Computed values

We ran DFT (r2SCAN) on tetragonal ReAlGe (I4mm) and found that its calculated band gap is 0.25 eV. We ran r2SCAN+rVV10 on Ba4Zr3TiO12 (Im-3m) (remark: with most of the surface rearranged) and found that its flatness of the equilibrium shape is 1 and its mean surface energy of the equilibrium shape is 1.445 J/m². When interstitial carbon in monoclinic ZrNb5C4 (C2/m) is calculated with DFT-LDA, the binding energy of one added C atom is 2.01 eV, the volume that one added C atom takes up is 2.6 Å³ and the change of the cell's net moment with one C atom added is 0.00 μB. We ran DFT (r2SCAN) on triclinic Zr15TcO32 (P1) (remark: the magnetic order is undecided) and found that its largest atomic moment is 1.67 μB, its magnetisation is 0.06 T and its lead of parallel spins over the best other order is 0.0 meV per magnetic atom. We ran the study of a defect (r2SCAN+rVV10, against HSE06's band edges) on a bromine interstitial in tetragonal CuCd2GaSe4 (I-42m) and found that its defect's formation energy in mid-gap, under the growth that favours it is 2.33 eV and its interstitial's formation energy in mid-gap, from its element is 1.25 eV. When orthorhombic SrCo2O4 (Pmmn) is calculated with DFT (r2SCAN), the energy of formation is -1.89 eV/atom. We ran the study of doping limits (r2SCAN, against HSE06's band edges) on Ag2HgSnS4 (I-42m) and found that its n-type doping limit below the conduction-band bottom is -0.121 eV and its p-type doping limit above the valence-band top is 0.32 eV. When tetragonal LiMnZn6 (P4/mmm) is calculated with DFT (r2SCAN), the volume is 13.9 Å³/atom.